First-principles data

amorphous-phase Al₃O₃N, reaction Al-O + H2 → Al-H + H-O of one molecule with one Al-O bond, at one 1.84 Å bond picked as typical, with the attacked Al bonded to 3 O and 1 N, and the leaving O to 3 Al at angles of 112° and 141° to the bond, in the product
functional: r2SCAN+rVV10
remark: a learned potential made the glass; other bonds change too; the molecule falls apart with no barrier
net atomic charge on the attacked Al (Bader): 2.45 e
Bader charge of the leaving oxygen: -1.54 e
Bader effective charge of the attacking H atom from the molecule: -0.74 e
net Bader charge on the transferring H: 0.57 e

amorphous Zr2Al2O7, reaction Al-O + H2 → Al-H + H-O of one molecule with one Al-O bond, at one 1.81 Å bond picked for a low transition state, with the attacked Al bonded to 5 O, and the leaving O to 1 Al and 2 Zr at angles of 101° and 125° to the bond, in the product
functional: r2SCAN+rVV10
remark: a learned potential made the glass; other bonds change too; the attacked bond doesn't fully break
net atomic charge on the attacked Al (Bader): 2.51 e
Bader charge of the leaving oxygen: -1.41 e
Bader effective charge of the attacking H atom from the molecule: -0.75 e
net Bader charge on the transferring H: 0.64 e